First-principles data

With transition-state theory on ωB97M-V//r2SCAN+rVV10, we obtain for the reaction [C6H6N]* + Hf(OiPr)4 → OiPr* + [C6H6N]Hf(OiPr)3 (Hf(OiPr)4 = tetraisopropoxohafnium) at a full inhibitor layer of aniline (bound by aniline + OH* → C6H6N* + H2O; 4.2 per nm²), less one molecule per cell, on amorphous HfO2 with 6.7 OH per nm² (1.19 nm² cell, gas at 10 Pa) (remark: not checked against measurements; in the adsorbed product the ligand only bridges to the surface; one patch of a glass that a learned potential made; the separated products may be too high; with estimated vibrations) a Arrhenius activation energy of desorption of the gaseous product (250 °C) of 1.54 eV and a log10 of the rate constant of desorption of the gaseous product in s⁻¹ (250 °C) of 7.2.